## alpha-strontium metagermanate
DFT (r2SCAN) results
hole mass (at 9° from the normal to the ab plane): 2.6 m_e
hole mass (along b): 6.5 m_e
hole mass (at 9° from a): 6.8 m_e

## Rb2UCl4F2 [C2/m]
r2SCAN+U results
hole mass (along b): 5.7 m_e
hole mass (at 4° from c): 21 m_e
hole mass (at 4° from the normal to the bc plane): 31 m_e

## Ba4SrF10 [I4/m]
DFT (r2SCAN) results
hole mass (in the ab plane): 15 m_e
hole mass (along c): 6.0 m_e

## monoclinic NpRbSnTe3 [P21/m]
r2SCAN+rVV10 results
hole mass (along b): 0.27 m_e

## orthorhombic InLaMgSe3 [Cmcm]
r2SCAN+rVV10 results
hole mass (along a): 0.41 m_e
hole mass (along c): 0.75 m_e
hole mass (along b): 1.7 m_e

## rhombohedral O12Ra4Ru3Zr [R-3m]
DFT (r2SCAN) results
hole mass (in the ab plane): 12 m_e
hole mass (along c): 7.3 m_e

## orthorhombic MnSe3Th [Cmcm]
DFT (r2SCAN) results
hole mass (along c): 0.24 m_e
hole mass (along a): 0.87 m_e
hole mass (along b): 1.5 m_e

## triclinic C16H23N3O5 [P1]
r2SCAN+rVV10 results
hole mass (at 3° from a): 4.2 m_e
hole mass (at 9° from the normal to the ac plane): 33 m_e

## orthorhombic germanous oxide [Imm2]
r2SCAN+rVV10 results
hole mass (along b): 0.63 m_e
hole mass (along c): 2.0 m_e
hole mass (along a): 4.5 m_e

## orthorhombic BiGaSe3 [Ama2]
r2SCAN+rVV10 results
hole mass (along a): 0.59 m_e
hole mass (along b): 1.6 m_e
hole mass (along c): 4.0 m_e

## triclinic Br6Fe2I2Li [P-1]
r2SCAN+U+rVV10 results
hole mass (at 5° from b): 1.6 m_e
hole mass (at 4° from c): 8.2 m_e

## SrBr2·6H2O [P321]
r2SCAN+rVV10 results
hole mass (in the ab plane): 37 m_e
hole mass (along c): 0.65 m_e

## tetragonal ordered Cd0.5Zn0.5Te [P-4m2]
r2SCAN+rVV10 results
hole mass (in the ab plane): 0.46 m_e
hole mass (along c): 0.56 m_e

## monoclinic Na3PuRh2S6 [C2/m]
DFT (r2SCAN) results
hole mass (along b): 2.6 m_e
hole mass (along a): 3.2 m_e
hole mass (normal to the ab plane): 46 m_e

## monoclinic K4(H2P2O7)2·H2O [C2/c]
DFT (r2SCAN) results
hole mass (along c): 7.2 m_e
hole mass (along b): 9.8 m_e

## trigonal NbO6PuSr [P-31c]
DFT (r2SCAN) results
hole mass (in the ab plane): 22 m_e